{"formula": "Al₂GaAs₃", "sg": "I-4m2", "case": "-1.2% (110) biaxial strain", "xc": "LDA", "volume [Å³/atom]": 22}
{"formula": "InTlBa₂Sb₂", "sg": "Cm", "xc": "AK13", "remark": "doubtful", "mean electron mass [m_e]": 0.77}
{"formula": "RhLuF₆", "sg": "R-3", "xc": "r²SCAN", "lowest optical phonon at the zone centre (negative if imaginary) [cm⁻¹]": 122.8}
{"formula": "CsRbSrS2O8", "sg": "R3m", "xc": "LDA", "mean electron mass [m_e]": 0.47}
{"formula": "K3NaMoWO8", "sg": "P3m1", "xc": "WC", "remark": "doubtful: it includes the strain energy of another functional's geometry", "energy of mixing from K3NaMo2O8 and K3NaW2O8 in the P-3m1 structure [meV/atom]": 0.125}
{"formula": "NbTaC₂", "sg": "I4₁/amd", "xc": "r²SCAN", "lattice constant a [Å]": 4.473, "lattice constant c [Å]": 8.944, "density [g/cm³]": 11.06, "mean distance to the nearest neighbour [Å]": 2.222}
{"formula": "CdAlPSe", "sg": "R3m", "xc": "r²SCAN", "density [g/cm³]": 4.323, "mean distance to the nearest neighbour [Å]": 2.441, "lattice constant a [Å]": 4.019, "lattice constant c [Å]": 20.55, "mean distance from the P site to its 4 nearest neighbours [Å]": 2.441}
{"formula": "W₅Ta", "sg": "Cmmm", "case": "uniaxial strain ε = -1.2% along [001]", "xc": "PBEsol", "density of states within about 0.2 eV of the Fermi level [states/eV per atom]": 0.372, "energy relative to the unstrained cell [meV/atom]": 2.646, "uniaxial stress, positive in tension [GPa]": -4.484}
{"formula": "Co₃HoB₂", "sg": "P6/mmm", "case": "uniaxial strain ε = +1.5% along [11-20]", "xc": "PBEsol", "remark": "doubtful", "uniaxial stress, positive in tension [GPa]": 3.928}
{"formula": "GaCr", "sg": "Cmcm", "xc": "PBEsol", "density [g/cm³]": 7.871, "mean distance to the nearest neighbour [Å]": 2.436, "lattice constant a [Å]": 2.575, "lattice constant b [Å]": 9.730, "lattice constant c [Å]": 4.099, "mean distance from the Ga site to its 2 nearest neighbours [Å]": 2.475}
{"formula": "RhNb", "sg": "P2/m", "case": "pressure: 12 GPa", "xc": "PET-OMat-S (machine-learned potential)", "remark": "without LO-TO splitting", "top optical phonon [cm-1]": 237}
{"formula": "KMg4As3", "sg": "R-3m", "xc": "PBEsol+D3", "lowest optical phonon at the zone centre (negative if imaginary) [cm⁻¹]": 73.30}
{"formula": "Fe₂CrCSn", "sg": "P4/mmm", "case": "uniaxial strain ε = -3% along [001]", "xc": "HSE06", "net moment [μB/atom]": 1.9}
{"formula": "BaMn2P2O", "sg": "P4/mmm", "xc": "HSE06", "computed band gap [eV]": 0.0}
{"formula": "Ca₃SeC₃", "sg": "Cmmm", "case": "uniaxial strain ε = +1% along [010]", "xc": "vdW-DF-C09", "energy relative to the unstrained cell [meV/atom]": 1.035, "uniaxial stress, positive in tension [GPa]": 1.638}
{"formula": "GaAlPBi", "sg": "P3m1", "xc": "PBEsol", "shear modulus (Hill average) [GPa]": 25.62, "Young's modulus (Hill average) [GPa]": 66.89, "elastic constant C11 [GPa]": 92.55, "elastic constant C12 [GPa]": 44.83, "elastic constant C13 [GPa]": 31.80, "elastic constant C33 [GPa]": 113.7}
{"formula": "CrFe2Pd2", "sg": "I4/mmm", "case": "at 4.5 GPa", "xc": "r²SCAN", "remark": "doubtful", "volume [Å³/atom]": 13}
{"formula": "Ca₄AsTe₂Cl", "sg": "I4/mmm", "xc": "PBEsol", "bulk modulus [GPa]": 38}
{"formula": "RuAu3", "sg": "Pm-3m", "xc": "PET-OMat-S (machine-learned potential)", "bulk modulus [GPa]": 142}
{"formula": "Al₂In₂P₃Sb", "sg": "R3m", "xc": "HISS", "computed smallest direct gap [eV]": 1.613}
{"formula": "Heusler AlCo₂Ti", "case": "uniaxial ε_[110] = +2%, ε⊥ = 0", "xc": "EAM (force field)", "remark": "without LO-TO splitting", "top optical phonon [cm-1]": 269}
{"formula": "omega-phase Nb", "case": "uniaxial strain ε = +3% along [1-100]", "xc": "PET-OMAD-S (machine-learned potential)", "lowest optical phonon at the zone centre (negative if imaginary) [cm⁻¹]": -177.7}
{"formula": "VZrTi₂Ge₂", "sg": "P-4m2", "xc": "PBEsol", "elastic constant C33 [GPa]": 298.3, "elastic constant C44 [GPa]": 66.81, "Poisson's ratio (Hill average)": 0.355}
{"formula": "PbCdSe₂", "sg": "P4/mmm", "xc": "SevenNet-0 (machine-learned potential)", "shear modulus (Hill average) [GPa]": 23.83, "Young's modulus (Hill average) [GPa]": 61.93, "elastic constant C11 [GPa]": 81.76, "elastic constant C12 [GPa]": 46.57, "elastic constant C13 [GPa]": 25.83, "elastic constant C33 [GPa]": 103.5}